We ran SevenNet-0 (machine-learned potential) on In3Se2 (R-3m) and found that its volume per atom is 28.5 Å³ per atom.